Computed values

[HSE06 at r²SCAN's lattice] quartz (SiO2) (P3221, #154), C(Si)–As(Si) complex, charge +1, C1 symmetry, local vibrational mode: the highest of 2 (remark: its lab check passed, but had no case like this): ω_harm = 1556 cm-1
[DFT-PBEsol] clean Si(111)-2×2 with adatoms, band of the antisymmetric Si-H stretch of SiH2 bonded to Cl and Si (one mode per cell) at the reacting site after the step SiH2Cl2(g) → SiH2Cl* + Cl* (at an adatom and the nearest rest atom (bare Si and bare Si)), 1.5 nm² cell (remark: the product may have lower forms): harmonic vibrational wavenumber ν̃ = 2147 cm-1